| formula | space group | case | method | remark | result |
|---|---|---|---|---|---|
| interstitial F at the coincidence interface of Al3Sc(111) with Ru(0001) | - | most stable interstitial site, one solute atom per 0.87 nm², matched at 3:13 surface cells, rotated by 16.1°, Ru strained by 2.7% and 2.7% | r²SCAN | not checked against measurements; an idealized interface, with no sites tried inside the Ru | ΔE_seg (bulk interstitial reference in Al₃Sc, negative = segregation favored) -0.88 eV |
| gas-phase dissociative ionization e⁻ + GaMe(nPr) → Ga(nPr)⁺ + CH3 + 2 e⁻ | - | - | ωB97M-V//ωB97X-D3(BJ) | not checked against measurements | thermochemical reaction threshold ΔE(0 K) 8.71 eV |
| gaseous Ge(SiMe3)Cl3⁻ | - | doublet, anion of: trichloro(trimethylsilyl)germane | ωB97X-D3(BJ) | - | zero-point energy EZP 3.131 eV |
| thermal ALD of Rh on Rh(111) from RhF6, then HCHO | - | doses: 10 Pa for 2 s then 100 Pa for 10 s, with 5 s purges | a mean-field microkinetic model on rev-vdW-DF2 (worse than guessing on published processes) | this model missed its lab check; saturation is unsure, as dense layers rebuild the surface; rests on which adsorbates are assumed to crowd each other; the precursor may go on decomposing, so the real window may end far lower; the film may be impure; by-products leave only because the model's crowding weakens their binding; the window has gaps; near this end, may be a numerical spike; near this end, the outcome rests on a by-product's vapour pressure, which is very unsure | bottom of the ALD process temperature window, scan of 50–400 °C 125 °C |
| Pt | Fm3̄m, cubic | freestanding 1.18 nm thick membrane with (100) surface orientation, made, 6 monolayers, 300 K, transport along [011] | RPBE on rescaled PBEsol geometries | not checked against measurements | Sharvin conductance per unit width with EF shifted by -0.2 eV 26.5 G₀/nm; Sharvin conductance per unit width with EF shifted by -0.1 eV 24.9 G₀/nm; Sharvin conductance per unit width with EF shifted by +0.1 eV 20.7 G₀/nm; Sharvin conductance per unit width with EF shifted by +0.2 eV 19.2 G₀/nm |
| organosilicate glass (SiCOH) with one methyl group to each Si (modelled as Si22C22O33H66) | - | reaction Si-O + HBr → Si-Br + H-O of one molecule with one Si-O bond, at one 1.64 Å bond picked for a low transition state, with the attacked Si bonded to O at 1.62, O at 1.64, O at 1.65 and C at 1.84 Å, and the leaving O to 2 Si at an angle of 127° to the bond | rev-vdW-DF2 on r²SCAN+rVV10 geometries | not checked against measurements; the glass is a bond-switching model | energy of the pre-reaction complex relative to the gas-phase molecule and the bare glass -0.50 eV |
| initially bare Mo(110), after adsorbing 1.2 Cl per nm² | - | reaction HCl(g) → Cl(surface) + 1/2 H2(g), 0.84 nm² cell | RPBE//r²SCAN+rVV10 | r2SCAN+rVV10 missed its lab check | integral reaction energy at this coverage, averaged from zero coverage -1.64 eV |
| bare TiN(100) | - | O atom (in C5H9O2; bonded to C, and to Ti of the surface; one of 2 alike) of reacted tBuCOOH (split into C5H9O2 (on Ti) and H (on Ti)), coverage 0.86 per nm² | PBEsol ΔSCF on r²SCAN+rVV10 geometries | its lab check passed, but had no case like this; other products may be lower | O 1s core-level binding energy (CLBE, Fermi-level reference, aligned to one measured peak) 531.96 eV |